Calculations on the Sn_Ta defect in D022 Pd₃Ta (11.1% Sn substitution) with SCAN+rVV10 yield an electronic DOS in a window of about ±0.4 eV centered on the Fermi energy of 0.362 states/eV per atom.

Calculations on the Ga_Co defect in cubic CoRhMnGe in F-43m, no. 216 (25% Ga substitution) with MS1 yield an electronic DOS in a window of about ±0.4 eV centered on the Fermi energy of 0.319 states/eV per atom, a spin polarization ratio near the Fermi energy of 40.66 %, a net spin magnetic moment per cell of 19.95 Bohr magnetons and a maximum local spin moment of 3.600 Bohr magnetons.

Calculations on the Br_Se defect (site 1 of 4) in trigonal HfSeTe in P3m1, no. 156 (site fraction 1/16) with LDA yield an electronic DOS in a window of about ±0.4 eV centered on the Fermi energy of 0.295 states/eV per atom.

With r2SCAN+SOC, we obtain for orthorhombic Pd₂LaSrAs₂ in Imm2, no. 44 an electronic DOS in a window of about ±0.4 eV centered on the Fermi energy of 0.326 states/eV per atom.

With HSE12s, we obtain for the O_F defect (2-fold site) in tetragonal AgBF₅ in P4/n, no. 85 (10% O substitution) an electronic DOS in a window of about ±0.4 eV centered on the Fermi energy of 0.203 states/eV per atom.

Calculations on the Re_Ni defect in L10 FeNi in P4/mmm, no. 123 (12.5% Re substitution) with PBEsol (remark: doubtful) yield an electronic DOS in a window of about ±0.4 eV centered on the Fermi energy of 0.914 states/eV per atom, a spin polarization ratio near the Fermi energy of -22.69 %, a net spin magnetic moment per cell of 21.18 Bohr magnetons and a maximum local spin moment of 2.275 Bohr magnetons.

Calculations on tetragonal Al₂GaInSb₄ in P-42m, no. 111 with r2SCAN+SOC yield an electronic DOS in a window of about ±0.4 eV centered on the Fermi energy of 0.386 states/eV per atom.

With r²SCAN, we obtain for tetragonal Ga₂InTe₄ in I-4, no. 82 (remark: doubtful: this method may have relaxed the cell to another structure than the given one) an electronic DOS in a window of about ±0.4 eV centered on the Fermi energy of 0.309 states/eV per atom.

With SOGGA11, we obtain for Y2Pt10AlGa3 in Amm2 an electronic DOS in a window of about ±0.4 eV centered on the Fermi energy of 0.245 states/eV per atom.

With LDA, we obtain for the Ga_B defect (9-fold site) in orthorhombic MoV₂B₄ in Immm, no. 71 (site fraction 1/20) an electronic DOS in a window of about ±0.4 eV centered on the Fermi energy of 0.433 states/eV per atom.

With PBEsol, we obtain for the V_Cr⁰ defect in cubic Ni₃CrTe₄ in P-43m, no. 215 (32-site supercell) an electronic DOS in a window of about ±0.4 eV centered on the Fermi energy of 0.664 states/eV per atom, a spin polarization ratio near the Fermi energy of 1.33 %, a net spin magnetic moment per cell of 1.592 Bohr magnetons and a maximum local spin moment of 0.800 Bohr magnetons.

Calculations on Cu substituting for Co in CoNi in R-3m (12.5% Cu) with PBEsol yield an electronic DOS in a window of about ±0.4 eV centered on the Fermi energy of 1.228 states/eV per atom, a spin polarization ratio near the Fermi energy of -61.69 %, a net spin magnetic moment per cell of 15.94 Bohr magnetons and a maximum local spin moment of 1.664 Bohr magnetons.

Calculations on the Agᵢ⁰ defect in orthorhombic AgAu₃ in Cmmm, no. 65 (32-site supercell) with SCAN+rVV10 yield an electronic DOS in a window of about ±0.4 eV centered on the Fermi energy of 0.255 states/eV per atom.

With HSE06, we obtain for the Ga_Mg⁰ defect (13-fold site) in hexagonal Ga₂CuMg₆ in P-62m, no. 189 (27-site supercell) an electronic DOS in a window of about ±0.4 eV centered on the Fermi energy of 0.327 states/eV per atom.

Calculations on the V_S⁰ defect (next to 2 Ta and 1 Zr) in a sheet of TaZr₂S₆ (27-site supercell) with PBEsol (remark: doubtful) yield an electronic DOS in a window of about ±0.4 eV centered on the Fermi energy of 0.344 states/eV per atom.

With r²SCAN, we obtain for orthorhombic Na₃B₂₀ in Cmmm, no. 65 an electronic DOS in a window of about ±0.4 eV centered on the Fermi energy of 0.085 states/eV per atom.

With r2SCAN+SOC, we obtain for tetragonal Pt₂WTiSi₄ in P4/mmm, no. 123 an electronic DOS in a window of about ±0.4 eV centered on the Fermi energy of 0.438 states/eV per atom.

With PBEsol, we obtain for the V_Fe⁰ defect in tetragonal Fe₂HfB₂ in I4/mmm, no. 139 (40-site supercell) an electronic DOS in a window of about ±0.4 eV centered on the Fermi energy of 0.650 states/eV per atom, a spin polarization ratio near the Fermi energy of -13.06 %, a net spin magnetic moment per cell of 3.961 Bohr magnetons and a maximum local spin moment of 1.503 Bohr magnetons.

Calculations on a neutral La vacancy (next to 2 Ir) in La5IrGa2 in Pbam (32-atom cell) with vdW-DF yield an electronic DOS in a window of about ±0.4 eV centered on the Fermi energy of 1.075 states/eV per atom.

Calculations on a neutral Ga-on-Al antisite in Sc2Ga5Al in Pbam (32-atom cell) with PBEsol yield an electronic DOS in a window of about ±0.4 eV centered on the Fermi energy of 0.368 states/eV per atom.

Calculations on the V_Os⁰ defect in cubic Os₄BaSb₁₂ in Im-3, no. 204 (34-site supercell) with LDA yield an electronic DOS in a window of about ±0.4 eV centered on the Fermi energy of 0.477 states/eV per atom.

Calculations on a sheet of AgP2VS6 with TM (remark: not the ground state) yield an electronic DOS in a window of about ±0.4 eV centered on the Fermi energy of 0.232 states/eV per atom, a spin polarization ratio near the Fermi energy of 44.42 % and a maximum local spin moment of 1.697 Bohr magnetons.

With r²SCAN, we obtain for tetragonal Ta₂YGe₂ in I4/mmm, no. 139 an electronic DOS in a window of about ±0.4 eV centered on the Fermi energy of 0.293 states/eV per atom.

With HSE06, we obtain for tetragonal perovskite NbSrO₃ in I4/mcm, no. 140 an electronic DOS in a window of about ±0.4 eV centered on the Fermi energy of 0.238 states/eV per atom.

Calculations on hexagonal BiInMnZr₆ in P-6, no. 174 with WC yield an electronic DOS in a window of about ±0.4 eV centered on the Fermi energy of 1.053 states/eV per atom.

Calculations on triclinic Al₃Cu₃Pt₄ in P1, no. 1 with LDA yield an electronic DOS in a window of about ±0.4 eV centered on the Fermi energy of 0.392 states/eV per atom.

Calculations on the Al_Zn defect in hexagonal Zn₃Cu₂Sc₃ in P-62m, no. 189 (site fraction 1/9) with vdW-DF-C09 yield an electronic DOS in a window of about ±0.4 eV centered on the Fermi energy of 0.794 states/eV per atom.

Calculations on the Bi_Po defect in cubic La₄PoTe₃ in Pm-3m, no. 221 (site fraction 1/4) with vdW-DF2 yield an electronic DOS in a window of about ±0.4 eV centered on the Fermi energy of 1.011 states/eV per atom.

Calculations on neutral vanadium on the nickel site (site 1 of 3) in hexagonal Ni₇V in P-6m2, no. 187 (24-site supercell) with PBEsol yield an electronic DOS in a window of about ±0.4 eV centered on the Fermi energy of 1.258 states/eV per atom.

Calculations on the Siᵢ⁰ defect in orthorhombic Ni₄Zr₃Si₄ in Immm, no. 71 (33-site supercell) with r²SCAN yield an electronic DOS in a window of about ±0.4 eV centered on the Fermi energy of 0.406 states/eV per atom.

Calculations on the Ta_Ti defect in rhombohedral Mo₂VTi₂ in R-3m, no. 166 (site fraction 1/14) with r²SCAN yield an electronic DOS in a window of about ±0.4 eV centered on the Fermi energy of 1.143 states/eV per atom.

With HISS, we obtain for rhombohedral Ta₃HfSb₄ in R3, no. 146 an electronic DOS in a window of about ±0.4 eV centered on the Fermi energy of 0.436 states/eV per atom and a formation energy referenced to the P213 phases of HfSb and TaSb of -1.262 meV atom⁻¹.